Simulation summary

GFN1-xTB (tight binding) run on trigonal C6GeSi5 (space group P3m1) finished: hole mass (harmonic mean over directions) = 1.054 m_e
rev-vdW-DF2 run on trigonal Ge2O5Sb2 (space group P-3m1) finished: lattice constant a = 3.465 Å, lattice constant c = 12.75 Å, density = 5.871 g/cm³, mean distance to the nearest neighbour = 2.297 Å